First-principles data

B3LYP predicts that chalcopyrite lithium aluminum telluride (remark: without LO-TO splitting) has a highest optical phonon frequency at Γ of 332 cm⁻¹.

HSE gives BaCaTi₂O₆ in Amm2 (remark: without LO-TO splitting) a highest optical phonon frequency at Γ of 831 cm⁻¹.

r²SCAN predicts that Na₂Se₂O₇ in P-1 has a Debye velocity vD of 2.35 km/s, a maximum speed of sound in any direction of 4.64 km/s, a minimum acoustic velocity v_min over all propagation directions of 1.58 km/s, a polycrystalline specific acoustic impedance ρv_L of 13.2 MRayl and a κ_min (Cahill, 300 K) of 0.73 W/m-K.

GGA-PBEsol predicts that the (001) surface of KTa2Se4 in Pm has an E_surf of 0.24 J/m2.

r²SCAN gives TiMo in Cmmm a width of the spectral range with hyperbolic behavior of 0.00 eV, a C* (CIE L*C*h) of 5, a L* value of 82, an a* value of 0.00, a b* of 5 and a lowest principal plasma energy of 6.81 eV.

r²SCAN gives a (11-1) slab of Ni₃RhSi₄ in Pm (no spin) an E_surf of 1.83 J/m2.

an index that was given by hand predicts that NdMg₅Bi₄ in P-3m1 (gap: HSE06, wavelength: 193, period: 100, width: 30, height: 150) (remark: with an index that was given by hand) has an extinction ratio of the wire grid at 193 nm of 5.2 dB, a wire grid polarizer transmission (193 nm) of 27 %, a film RI at 193 nm of 0.48 and a film k at 193 nm of 2.04.

GGA-PBEsol predicts that Y₂Te in I4/mmm has a total magnetic moment per atom of 0.00 μ_B/atom.

r²SCAN gives a (110) slab of Ta₅Mn₃ in P4/mmm (no spin) a WF of 4.57 eV.

r²SCAN gives La₂PtCu₃ in Imm2 a computed electronic band gap of 0.00 eV.

r²SCAN predicts that a (10-10) slab of Y₂Fe₁₂Co₅ in R-3m has a WF of 3.81 eV.

derived from AMSET without the carriers' screening of phonons (r²SCAN's bands fitted to HSE06's, with spin-orbit coupling), and from the phonons' Boltzmann equation (r²SCAN) predicts that MgSnN₂ (magnesium tin nitride) in Pna2₁ has a peak n-type ZT at 300 K with the calculated lattice thermal conductivity of 0.0027.

r²SCAN+rVV10 gives a (001) slab of HgAu₂SiTeSe₃ in Cm (remark: may be polar) an E_surf of 0.51 J/m2.

r²SCAN predicts that CoNi₇ in Fm-3m has a maximum local magnetic moment of 1.96 Bohr magnetons, a volume magnetization μ0M of 0.95 T and a spin polarization ratio at the Fermi energy (absolute value) of 72 %.

r²SCAN predicts that a (010) slab of CuZnGaTe₃ in Cm has an E_surf of 0.34 J/m2.

r²SCAN+U gives SrCo2(AsO4)2 in P-3 a ΔEf of -1.80 eV per atom.